r2SCAN+rVV10 predicts that the reaction SiH3CH3(g) → SiH2CH3* + H* (dissociative adsorption) at the two atoms of the upper terrace's last dimer (bare Si and bare Si) on otherwise H-terminated Si(001)-(2×1) with rebonded SB steps (4.73 nm² cell) has a r(Si-Si), bond formed, in the product geometry of 2.34 Å and a formed H-Si bond length in the final state (FS) of 1.50 Å.